Formula  Symmetry  Case  Method  Remark  Result
TaNi3  Pmmn  (001) surface, 13.5 Å film  DFT-r2SCAN  -  average distance from each atom to its closest neighbor 2.482 Å; distance between the top and bottom atomic planes of the slab 11.79 Å; minimum distance between any two atoms 2.438 Å
tetragonal CaPd<sub>2</sub>As<sub>2</sub> (100)  I4/mmm  t<sub>film</sub> = 8.7 Å  revPBE  doubtful  average DOS within approximately ±0.2 eV of the Fermi level 0.432 states/eV per atom